Formula & Space group & Theory & Result \\
\hline
AlB2-type ZrB₂ & #191 & r²SCAN & Zr root mean square displacement (1D RMSD) at 0 K 0.029 angstrom; B root mean square displacement (1D RMSD) at 0 K 0.052 angstrom \\
VMg₂LaN₄ & #31 & r²SCAN & La root mean square displacement (1D RMSD) at 0 K 0.036 angstrom; Mg root mean square displacement (1D RMSD) at 0 K 0.052 angstrom; V root mean square displacement (1D RMSD) at 0 K 0.036 angstrom; N root mean square displacement (1D RMSD) at 0 K 0.057 angstrom \\
Ir₂LaGe₂ & #129 & r²SCAN & La root mean square displacement (1D RMSD) at 0 K 0.036 angstrom; Ir root mean square displacement (1D RMSD) at 0 K 0.031 angstrom; Ge root mean square displacement (1D RMSD) at 0 K 0.038 angstrom \\
ordered Hg₀.₅Cd₀.₅Te & #160 & r2SCAN+rVV10 & Hg root mean square displacement (1D RMSD) at 0 K 0.050 angstrom; Cd root mean square displacement (1D RMSD) at 0 K 0.050 angstrom; Te root mean square displacement (1D RMSD) at 0 K 0.044 angstrom \\
SrN₂ & #139 & r²SCAN & Sr root mean square displacement (1D RMSD) at 0 K 0.041 angstrom; N root mean square displacement (1D RMSD) at 0 K 0.065 angstrom \\
Ti₃Bi₄O₁₂ & #9 & r²SCAN & Bi root mean square displacement (1D RMSD) at 0 K 0.034 angstrom; Ti root mean square displacement (1D RMSD) at 0 K 0.039 angstrom; O root mean square displacement (1D RMSD) at 0 K 0.060 angstrom \\
Na2WTe4O12 & C2/c & r²SCAN & Na root mean square displacement (1D RMSD) at 0 K 0.070 angstrom; W root mean square displacement (1D RMSD) at 0 K 0.031 angstrom; Te root mean square displacement (1D RMSD) at 0 K 0.036 angstrom; O root mean square displacement (1D RMSD) at 0 K 0.062 angstrom \\
LiNO₃ & #167 & r²SCAN & Li root mean square displacement (1D RMSD) at 0 K 0.094 angstrom; N root mean square displacement (1D RMSD) at 0 K 0.053 angstrom; O root mean square displacement (1D RMSD) at 0 K 0.065 angstrom \\